At the r2SCAN+rVV10 level, P_Se (site 1 of 3) in MoTaSe3Te (P3m1) (substitution level 1/12) shows a near-Fermi-level density of states (DOS, window half-width ≈ 0.4 eV) of 0.383 states/eV per atom.

At the GGA-PBE level, MoWGe2Si2 (P1) shows a near-Fermi-level density of states (DOS, window half-width ≈ 0.4 eV) of 0.198 states/eV per atom.

According to LDA, Ti2SiGe (Pmmm) (under -1.2% of biaxial strain in the (100) plane (on the ordered crystal's own axes)) has a near-Fermi-level density of states (DOS, window half-width ≈ 0.4 eV) of 0.655 states/eV per atom.

According to optB88-vdW, Sb_Zr in ZrWSeTe3 (P3m1) (substitution level 1/4) has a near-Fermi-level density of states (DOS, window half-width ≈ 0.4 eV) of 0.379 states/eV per atom.

At the GGA-PBE level, Mn_W (site 1 of 3) in ordered W0.375Mo0.625N (Cm) (substitution level 1/6) (remark: doubtful) shows a near-Fermi-level density of states (DOS, window half-width ≈ 0.4 eV) of 0.420 states/eV per atom.

At the PBE+D3(BJ) level, a neutral Se vacancy (site 5 of 6) in SnPt3S2Se6 (P3m1) (36-atom cell) (remark: doubtful: it relaxed to a cell whose proportions differ from the given one's by over 8%) shows a near-Fermi-level density of states (DOS, window half-width ≈ 0.4 eV) of 0.238 states/eV per atom.

According to r²SCAN, Nb3C2 (P4/mbm) has a near-Fermi-level density of states (DOS, window half-width ≈ 0.4 eV) of 0.429 states/eV per atom.

At the LAK level, a neutral Al-on-Ni antisite in NiAg2Al3 (P4/mmm) (24-atom cell) shows a near-Fermi-level density of states (DOS, window half-width ≈ 0.4 eV) of 0.326 states/eV per atom.

According to r2SCAN+SOC, As_Ta^{0} (next to 2 As and 4 P) in ordered TaAs0.5P0.5 (Imm2) (36-atom host supercell) has a near-Fermi-level density of states (DOS, window half-width ≈ 0.4 eV) of 0.267 states/eV per atom.

At the PW91 level, V_Si^{0} (next to 4 Co and 6 Si) in Co3PdSi8 (Cmmm) (24-atom host supercell) shows a near-Fermi-level density of states (DOS, window half-width ≈ 0.4 eV) of 0.374 states/eV per atom.

According to PBE+D3(BJ), Mg4LaSi3 (P4/mmm) has a near-Fermi-level density of states (DOS, window half-width ≈ 0.4 eV) of 0.285 states/eV per atom.

At the GGA-PBEsol level, V_Ag^{0} (next to 6 Ag, 2 Co and 4 Sb) in Ag3Co3Sb2 (P4mm) (32-atom host supercell) shows a near-Fermi-level density of states (DOS, window half-width ≈ 0.4 eV) of 0.911 states/eV per atom, a spin polarization ratio near the Fermi energy of -45.14 %, a net spin magnetization integrated over the cell of 15.2 μ_B and a maximum site-projected spin moment of 1.714 μ_B.

According to GGA-PBEsol, Ni_Al in Al2Th (Fd-3m) (substitution level 1/16) has a near-Fermi-level density of states (DOS, window half-width ≈ 0.4 eV) of 0.853 states/eV per atom.

According to vdW-DF, VHfTa2Ti4Si8 (Cmmm) has a near-Fermi-level density of states (DOS, window half-width ≈ 0.4 eV) of 0.600 states/eV per atom and an alloy formation enthalpy from the Pmmm parent compounds Ti2TaVSi4 and Ti2TaHfSi4 of 3.501 meV per atom.

According to r²SCAN, SnNa3 (I4/mmm) has a near-Fermi-level density of states (DOS, window half-width ≈ 0.4 eV) of 0.385 states/eV per atom.

At the GGA-PBEsol level, H_i^{0} in ordered Hf0.4Zr0.6N (C2/m) (30-atom host supercell) shows a near-Fermi-level density of states (DOS, window half-width ≈ 0.4 eV) of 0.304 states/eV per atom.